First-principles data

Formula, Case, Theory, Remark, Result
"Hf(NMe2)4 adsorbed on hydroxylated anatase TiO2(001), with 4.7 terminal OH per nm²", "coverage 0.78 per nm², intact", r²SCAN+rVV10, "not checked against measurements; the real surface's reconstruction is left out; at best metastable, as a reacted form is lower in r2SCAN+rVV10", adsorption energy (negative if bound) -2.13 eV
"Mo(CO)6 on dried a-SiO2, free OH density 1.4 × 10¹⁴ cm⁻², with strained, exposed Si", "molecular adsorbate, areal density 0.69 nm⁻²", HSE06-D3//r²SCAN+rVV10, "the same calculation in r2SCAN+rVV10 missed its lab check; one small patch, and a learned potential made the glass; the surface is metastable, as it has a lower form", adsorption energy (negative if bound) -0.77 eV
Hf(NMe2)4 on the clean Al(111) surface, "molecular adsorbate, areal density 0.91 nm⁻²", rev-vdW-DF2, the same calculation in r2SCAN+rVV10 missed its lab check, adsorption energy (negative if bound) -1.78 eV
adsorbed H2 on Al/Ni-terminated NiAl(110), -, optB88-vdW//rev-vdW-DF2, the same calculation in rev-vdW-DF2 missed its lab check, adsorption energy (negative if bound) -0.05 eV
"acetylacetone (enol) adsorbed on Si(100)-(2×1), with one OH and one H on each dimer, and every OH on the same side of the row", "coverage 0.85 per nm², intact", RPA+rSE@PBEsol//r²SCAN+rVV10, "not checked against measurements; at best metastable, as a reacted form is lower in r2SCAN+rVV10", adsorption energy (negative if bound) -0.71 eV
"WF6 adsorbed on bare Si0.5Ge0.5(100), with buckled dimers (p(2×2))", "coverage 0.82 per nm², intact", HSE06-D3//r²SCAN+rVV10, "the same calculation in r2SCAN+rVV10 missed its lab check; the gap nearly closes, so it's sensitive to the cell and method; one random arrangement of the alloy; at best metastable, as a reacted form is lower in r2SCAN+rVV10", adsorption energy (negative if bound) -1.30 eV
SiHF3 on Si-terminated tetragonal WSi2(112), -, r²SCAN+rVV10//rev-vdW-DF2, the same calculation in rev-vdW-DF2 missed its lab check, "adsorption energy (negative if bound) -0.26 eV; formation energy (against HF(g), SiH4(g) and H2(g)) -4.42 eV"
acetic acid adsorbed on bare α-Al2O3(0001), "molecular adsorbate, areal density 0.73 nm⁻²", r²SCAN+rVV10, "at best metastable, as a reacted form is lower in r2SCAN+rVV10", adsorption energy (negative if bound) -1.71 eV
BI3/Mo(321) adsorption system, -, optB88-vdW//rev-vdW-DF2, "the same calculation in rev-vdW-DF2 missed its lab check; an adsorbate has partly split; some starts fell apart, so it may be short-lived", "adsorption energy (negative if bound) -2.30 eV; formation energy (against HI(g), BH3(g) and H2(g)) -3.99 eV"
Al(N(CH3)2)2I adsorbed on Al-terminated θ-CuAl2(001), -, RPBE//rev-vdW-DF2, the same calculation in rev-vdW-DF2 missed its lab check, "adsorption energy (negative if bound) -1.33 eV; formation energy (against Al(s), CH4(g), NH3(g), HI(g) and H2(g)) 1.97 eV"
Mo(C6H6)2 adsorbed on amorphous HfO2 with 6.7 OH per nm², "coverage 0.84 per nm², intact", HSE06-D3//r²SCAN+rVV10, "not checked against measurements; one small patch, and a learned potential made the glass", adsorption energy (negative if bound) -1.37 eV
TaI4 adsorbed on N-terminated ε-TaN(10-11), -, RPBE//rev-vdW-DF2, "the same calculation in rev-vdW-DF2 missed its lab check; some starts fell apart, so it may be short-lived", "adsorption energy (negative if bound) -3.37 eV; formation energy (against Ta(s), HI(g) and H2(g)) -5.54 eV"
CH3CHCH2/Ni(111) adsorption system, -, RPBE//rev-vdW-DF2, the same calculation in rev-vdW-DF2 missed its lab check, adsorption energy (negative if bound) -0.05 eV; formation energy (against CH4(g) and H2(g)) 2.99 eV
trifluoroacetylacetone (enol) adsorbed on bare TiN(100), "molecular adsorbate, areal density 0.86 nm⁻²", rev-vdW-DF2, "the same calculation in r2SCAN+rVV10 missed its lab check; at best metastable, as a reacted form is lower in r2SCAN+rVV10", adsorption energy (negative if bound) -2.35 eV
POF3/Ru(0001) adsorption system, -, RPBE//rev-vdW-DF2, "the same calculation in rev-vdW-DF2 missed its lab check; some starts fell apart, so it may be short-lived", "adsorption energy (negative if bound) 0.01 eV; formation energy (against H2O(g), PH3(g), HF(g) and H2(g)) -1.21 eV"
"atomic F adsorbed on Cu(100), with half a layer of Cl in fourfold hollows (c(2×2))", surface concentration 0.99E14 cm-2, r²SCAN+rVV10, not checked against measurements, adsorption energy (negative if bound) -3.18 eV; adsorption energy (against half a free F2 molecule) -2.32 eV
SiF4 adsorbed on Ir(211) precovered with 16.4 Si per nm², 1.09 nm² cell, optB88-vdW//rev-vdW-DF2, the same calculation in rev-vdW-DF2 missed its lab check on clean surfaces; the surface itself rearranges; the layer rearranges into a lower form than its reference; the layer is metastable, adsorption energy (negative if bound) -0.57 eV; change in adsorption energy from the clean surface (positive if weaker) -0.24 eV
CF2 on an isolated monolayer of WS2, "molecular adsorbate, areal density 0.72 nm⁻²", rev-vdW-DF2//r²SCAN+rVV10, not checked against measurements, adsorption energy (negative if bound) -0.16 eV
pyrrole adsorbed on bare β-Mo2N(001), "coverage 0.69 per nm², intact", r²SCAN+rVV10, "this method missed its lab check; the surface is metastable, as it has a lower form", adsorption energy (negative if bound) -2.14 eV
AlH2I on Al-terminated RuAl(100), -, RPBE//rev-vdW-DF2, the same calculation in rev-vdW-DF2 missed its lab check, "adsorption energy (negative if bound) -2.03 eV; formation energy (against Al(s), HI(g) and H2(g)) -2.15 eV"
Mo(CO)6(ads) on Si-terminated t-MoSi2(112) (Mo precoverage = 19.4 nm⁻²), surface cell area 1.65 nm², r²SCAN+rVV10//rev-vdW-DF2, the same calculation in rev-vdW-DF2 missed its lab check on clean surfaces; an adsorbed state may be short-lived, adsorption energy (negative if bound) -5.85 eV
"W(NtBu)2(NMe2)2 adsorbed on hydroxylated hexagonal La2O3(0001), with 10.0 OH per nm²", "molecular adsorbate, areal density 0.83 nm⁻²", r²SCAN+rVV10, "not checked against measurements; one of several forms of this termination; the surface is metastable, as it has a lower form; a bond of the surface opens", adsorption energy (negative if bound) -1.42 eV
GeH4 adsorbed on bare monoclinic ZrO2(-111), "coverage 0.75 per nm², intact", rev-vdW-DF2//r²SCAN+rVV10, not checked against measurements, adsorption energy (negative if bound) -0.37 eV
O2 adsorbate on a Ni/Si-terminated NiSi(010) slab (bulk axes b < a < c), -, RPBE//rev-vdW-DF2, "the same calculation in rev-vdW-DF2 missed its lab check; some starts fell apart, so it may be short-lived", adsorption energy (negative if bound) -2.56 eV; formation energy (against H2O(g) and H2(g)) 2.16 eV
H2O/diamond(111) with 1 ML of H atop the surface C atoms, "molecular adsorbate, areal density 1.14 nm⁻²", RPA@PBEsol//r²SCAN+rVV10, not checked against measurements, adsorption energy (negative if bound) -0.05 eV
adsorbed F atom on the bare (110) surface of tungsten, surface concentration 0.88E14 cm-2, RPA@PBEsol//r²SCAN+rVV10, not checked against measurements, adsorption energy (negative if bound) -4.23 eV
cyclo[CH2CH2CH2CH2CH2] adsorbed on Si-terminated NiSi2(111), -, rev-vdW-DF2, this method missed its lab check, adsorption energy (negative if bound) -0.40 eV; formation energy (against CH4(g) and H2(g)) 3.06 eV
Hf(OiPr)4 adsorbed on amorphous Si3N4 with 4.3 NH2 and 4.3 NH per nm², "molecular adsorbate, areal density 0.43 nm⁻²", HSE06-D3//r²SCAN+rVV10, "not checked against measurements; partly dissociated, with a bond stretched by over 18%; one small patch, and a learned potential made the glass; counts from the monomer, though the vapour can be largely dimers; the surface is metastable, as it has a lower form; a bond of the surface opens", adsorption energy (negative if bound) -2.06 eV
Ta(NMe2)5 adsorbed on bare AlN(10-10), "molecular adsorbate, areal density 0.59 nm⁻²", RPBE-D3//r²SCAN+rVV10, "not checked against measurements; partly dissociated, with a bond stretched by over 18%; at best metastable, as a reacted form is lower in r2SCAN+rVV10", adsorption energy (negative if bound) -2.90 eV
substrate-free MoS2 monolayer with sulfur vacancies on 1/16 of its top-face S sites and adsorbed HF, "molecular adsorbate, areal density 0.72 nm⁻²", RPA+rSE@PBEsol//r²SCAN+rVV10, "not checked against measurements; probably bound too strongly, as single excitations are large", adsorption energy (negative if bound) -0.17 eV
N2O on the 2×1 reconstructed Ge(100) surface terminated by one Cl per dimer atom, "molecular adsorbate, areal density 0.78 nm⁻²", r²SCAN+rVV10, not checked against measurements, adsorption energy (negative if bound) -0.29 eV
"SiCl3N(CH3)2/RuSi(110) (CsCl-type, Ru/Si-terminated)", -, optB88-vdW//rev-vdW-DF2, the same calculation in rev-vdW-DF2 missed its lab check, "adsorption energy (negative if bound) -0.82 eV; formation energy (against CH4(g), NH3(g), SiH4(g), HCl(g) and H2(g)) -2.04 eV"